Computed values

[r2SCAN] a-GaZnO (Ga:Zn = 1:2), O atom (bonded to 1 Ga and 3 Zn; 3.82 Å from the defect) at an O vacancy holding one H (charge -1; as H on metal; the missing O was bonded to 2 Ga and 1 Zn; nearest metals Zn at 1.8 Å, Ga at 1.9 Å, Ga at 2.1 Å, Zn at 2.7 Å and Ga at 3.4 Å) (remark: such values missed their lab check; a learned potential made the glass; metals trap two of the electrons, and in HSE06 such forms are almost never as stable as charge +1): quadrupole coupling C_Q of ¹⁷O = 2.33 MHz, field-gradient asymmetry η = 0.45
[r2SCAN] amorphous Ga-Zn oxide (Ga:Zn = 1:5), O atom (bonded to 1 Ga and 3 Zn at 1.85 to 2.40 Å), defect-free, quenched sample 5 (remark: such values missed their lab check; a learned potential made the glass): quadrupole coupling C_Q of ¹⁷O = 3.58 MHz, field-gradient asymmetry η = 0.68
[r2SCAN] a-InGaO (In:Ga = 1:1), O atom (bonded to 2 In and 2 Ga at 1.93 to 2.20 Å), pristine structure from quench run 6 (remark: such values missed their lab check; a learned potential made the glass): quadrupole coupling C_Q of ¹⁷O = -2.32 MHz, field-gradient asymmetry η = 0.25
[LAK on r2SCAN geometries] a-InZnO (In:Zn = 1:2), O atom (bonded to 1 In and 3 Zn; 2.88 Å from the defect) at an O vacancy holding one H (charge -1; as H on metal; the missing O was bonded to 4 Zn; nearest metals Zn at 1.7 Å, Zn at 1.8 Å, Zn at 2.3 Å, Zn at 3.2 Å and Zn at 3.4 Å) (remark: such values missed their lab check; a learned potential made the glass; it may ionize in a larger cell; metals trap two of the electrons, and in HSE06 such forms are almost never as stable as charge +1; includes a lasting rearrangement of the glass): quadrupole coupling C_Q of ¹⁷O = -2.57 MHz
[LAK on r2SCAN geometries] In-Ga-Zn oxide (amorphous, 10:1:1 metal atomic ratio), O atom (bonded to 2 In and 1 Ga; 2.65 Å from the defect) at an O vacancy (charge +2; the missing O was bonded to 4 In; nearest metals In at 2.1 Å, In at 2.2 Å, In at 2.5 Å, In at 2.6 Å and Zn at 3.4 Å) (remark: such values missed their lab check; a learned potential made the glass): quadrupole coupling C_Q of ¹⁷O = 5.72 MHz
[HSE06 on r2SCAN geometries] Ga2O3 in the amorphous phase, O atom (bonded to 3 Ga; 3.26 Å from the defect) at interstitial H (charge -1; as a hydroxyl; nearest metals Ga at 2.4 Å, Ga at 2.5 Å, Ga at 2.6 Å, Ga at 2.6 Å and Ga at 2.9 Å) (remark: such values missed their lab check; a learned potential made the glass; metals trap two of the electrons; includes a lasting rearrangement of the glass): quadrupole coupling C_Q of ¹⁷O = 4.09 MHz
[HSE06 on r2SCAN geometries] In-Ga-Zn oxide (amorphous, 2:3:1 metal atomic ratio), O atom (bonded to 1 In and 2 Ga; 3.34 Å from the defect) at an O vacancy (charge +2; the missing O was bonded to 2 Ga and 1 Zn; nearest metals Zn at 2.2 Å, In at 2.5 Å, Ga at 2.7 Å, Ga at 3.0 Å and Zn at 3.2 Å) (remark: such values missed their lab check; a learned potential made the glass): quadrupole coupling C_Q of ¹⁷O = 4.97 MHz
[HSE06 on r2SCAN geometries] amorphous In-Ga-Zn oxide (In:Ga:Zn = 4:1:1), O atom (bonded to 4 In; 3.70 Å from the defect) at interstitial H (charge +1; as a hydroxyl; nearest metals In at 2.6 Å, In at 2.7 Å, In at 2.7 Å, In at 3.0 Å and In at 3.1 Å) (remark: such values missed their lab check; a learned potential made the glass): quadrupole coupling C_Q of ¹⁷O = -3.67 MHz
[r2SCAN] In-Ga-Zn oxide (amorphous, 1:4:1 metal atomic ratio), O atom (bonded to 1 In and 2 Ga at 1.83 to 2.27 Å), pristine structure from quench run 5 (remark: such values missed their lab check; a learned potential made the glass): quadrupole coupling C_Q of ¹⁷O = 5.43 MHz, field-gradient asymmetry η = 0.39
[LAK on r2SCAN geometries] In-Ga-Zn oxide (amorphous, 1:3:2 metal atomic ratio), O atom (bonded to 1 In and 4 Zn; to 1 In and 3 Zn without the defect; 2.82 Å from the defect) at an O vacancy (charge 0; the missing O was bonded to 1 Ga and 3 Zn; nearest metals Zn at 1.2 Å, Ga at 1.4 Å, Zn at 3.0 Å, Zn at 3.2 Å and Ga at 3.2 Å) (remark: such values missed their lab check; a learned potential made the glass; includes a lasting rearrangement of the glass): quadrupole coupling C_Q of ¹⁷O = 2.47 MHz
[r2SCAN] In-Ga-Zn oxide (amorphous, 3:1:1 metal atomic ratio), O atom (neighbours Zn at 1.84 Å (which has 4 O), In at 2.01 Å (5 O), In at 2.06 Å (5 O); 2.86 Å from the defect) at an O vacancy holding one H (charge +1; as H on metal; the missing O was bonded to 2 In, 1 Ga and 1 Zn; nearest metals Ga at 1.8 Å, Zn at 2.3 Å, In at 2.6 Å, In at 2.9 Å and In at 3.1 Å) (remark: such values missed their lab check; a learned potential made the glass): quadrupole coupling C_Q of ¹⁷O = 4.02 MHz, field-gradient asymmetry η = 0.43
[r2SCAN] In2O3 in the amorphous phase, O atom (bonded to 3 In; 3.26 Å from the defect) at interstitial H (charge -1; as a hydroxyl; nearest metals In at 2.5 Å, In at 2.6 Å, In at 2.8 Å, In at 2.9 Å and In at 3.3 Å) (remark: such values missed their lab check; a learned potential made the glass; it may ionize in a larger cell; metals trap two of the electrons, and in HSE06 such forms are almost never as stable as charge +1): quadrupole coupling C_Q of ¹⁷O = 5.01 MHz, field-gradient asymmetry η = 0.18
[HSE06 on r2SCAN geometries] amorphous In-Ga oxide (In:Ga = 2:1), O atom (bonded to 4 In at 2.08 to 2.37 Å), defect-free, quenched sample 4 (remark: such values missed their lab check; a learned potential made the glass): quadrupole coupling C_Q of ¹⁷O = 2.30 MHz
[HSE06 on r2SCAN geometries] amorphous In-Ga-Zn oxide (In:Ga:Zn = 3:2:1), O atom (bonded to 3 In and 1 Ga; 2.55 Å from the defect) at interstitial H (charge +1; as a hydroxyl; nearest metals Ga at 2.4 Å, Zn at 2.4 Å, Zn at 2.6 Å, In at 2.6 Å and In at 2.7 Å) (remark: such values missed their lab check; a learned potential made the glass; the sign means little, as η is near 1): quadrupole coupling C_Q of ¹⁷O = 3.58 MHz
[LAK on r2SCAN geometries] amorphous InGaZnO4, O atom (bonded to 1 In, 2 Ga and 1 Zn; 2.40 Å from the defect) at an O vacancy holding one H (charge -1; as H on metal; the missing O was bonded to 2 Ga and 1 Zn; nearest metals Ga at 1.4 Å, Zn at 1.9 Å, Ga at 2.3 Å, Ga at 3.0 Å and Zn at 3.4 Å) (remark: such values missed their lab check; a learned potential made the glass; it may ionize in a larger cell; metals trap two of the electrons, and in HSE06 such forms are almost never as stable as charge +1; the sign means little, as η is near 1): quadrupole coupling C_Q of ¹⁷O = 2.53 MHz
[HSE06 on r2SCAN geometries] In-Ga-Zn oxide (amorphous, 5:1:3 metal atomic ratio), O atom (bonded to 3 In and 1 Zn; to 4 In without the defect; 2.41 Å from the defect) at an O vacancy (charge +2; the missing O was bonded to 3 In and 1 Zn; nearest metals Zn at 2.2 Å, In at 2.4 Å, In at 2.5 Å, In at 2.6 Å and In at 3.0 Å) (remark: such values missed their lab check; a learned potential made the glass): quadrupole coupling C_Q of ¹⁷O = -1.95 MHz
[HSE06 on r2SCAN geometries] a-InZnO (In:Zn = 1:3), O atom (bonded to 1 In and 3 Zn; 2.81 Å from the defect) at an O vacancy holding one H (charge -1; as H on metal; the missing O was bonded to 2 In and 2 Zn; nearest metals Zn at 1.9 Å, In at 1.9 Å, Zn at 2.1 Å, In at 2.4 Å and Zn at 2.7 Å) (remark: such values missed their lab check; a learned potential made the glass; it may ionize in a larger cell; metals trap two of the electrons, and in HSE06 such forms are almost never as stable as charge +1): quadrupole coupling C_Q of ¹⁷O = 3.04 MHz
[r2SCAN] a-InGaO (In:Ga = 3:1), O atom (bonded to 4 In; 3.21 Å from the defect) at an O vacancy holding two H (charge +2; as one H on metal and a hydroxyl; the missing O was bonded to 4 In; nearest metals In at 2.2 Å, In at 2.2 Å, In at 2.2 Å, In at 2.7 Å and In at 3.8 Å) (remark: such values missed their lab check; a learned potential made the glass): quadrupole coupling C_Q of ¹⁷O = -1.90 MHz, field-gradient asymmetry η = 0.22
[HSE06 on r2SCAN geometries] a-InZnO (In:Zn = 1:5), O atom (bonded to 2 In and 2 Zn at 2.07 to 2.40 Å), pristine structure from quench run 5 (remark: such values missed their lab check; a learned potential made the glass): quadrupole coupling C_Q of ¹⁷O = 4.44 MHz
[HSE06 on r2SCAN geometries] a-InGaO (In:Ga = 1:2), O atom (bonded to 3 In at 2.03 to 2.14 Å), pristine structure from quench run 7 (remark: such values missed their lab check; a learned potential made the glass): quadrupole coupling C_Q of ¹⁷O = 4.83 MHz
[LAK on r2SCAN geometries] a-InGaO (In:Ga = 1:5), O atom (bonded to 1 In and 2 Ga; 2.80 Å from the defect) at interstitial H (charge -1; as H on metal; nearest metals Ga at 1.9 Å, In at 1.9 Å, Ga at 3.0 Å, Ga at 3.2 Å and Ga at 3.5 Å) (remark: such values missed their lab check; a learned potential made the glass; usually not the lowest form at this charge): quadrupole coupling C_Q of ¹⁷O = 5.21 MHz
[HSE06 on r2SCAN geometries] amorphous In-Ga-Zn oxide (In:Ga:Zn = 2:1:3), O atom (bonded to 1 In and 2 Ga; 3.38 Å from the defect) at an O vacancy holding one H (charge +1; as H on metal; the missing O was bonded to 3 In; nearest metals In at 2.1 Å, In at 2.2 Å, In at 2.6 Å, Ga at 2.7 Å and Ga at 3.2 Å) (remark: such values missed their lab check; a learned potential made the glass): quadrupole coupling C_Q of ¹⁷O = 4.25 MHz
[r2SCAN] In-Ga-Zn oxide (amorphous, 2:1:2 metal atomic ratio), O atom (bonded to 2 In, 1 Ga and 1 Zn; to 2 In and 1 Ga without the defect; 2.48 Å from the defect) at an O vacancy holding two H (charge 0; as two H on metals; the missing O was bonded to 1 In, 1 Ga and 1 Zn; nearest metals Ga at 1.7 Å, Zn at 2.1 Å, In at 2.2 Å, Zn at 3.4 Å and Ga at 3.5 Å) (remark: such values missed their lab check; a learned potential made the glass): quadrupole coupling C_Q of ¹⁷O = 2.96 MHz, field-gradient asymmetry η = 0.28
[LAK on r2SCAN geometries] a-InZnO (In:Zn = 5:1), O atom (bonded to 4 In; 3.15 Å from the defect) at an O vacancy (charge +2; the missing O was bonded to 3 In; nearest metals In at 2.1 Å, In at 2.1 Å, In at 2.7 Å, Zn at 3.0 Å and In at 3.8 Å) (remark: such values missed their lab check; a learned potential made the glass): quadrupole coupling C_Q of ¹⁷O = 3.19 MHz